| crystal | space group | system | theory | electronic DOS in a window of about ±0.2 eV centered on the Fermi energy [states/eV per atom] |
|---|---|---|---|---|
| PtIrSi (110) | F-43m, no. 216 | thickness t = 9.9 Å | HSE06 | 0.306 |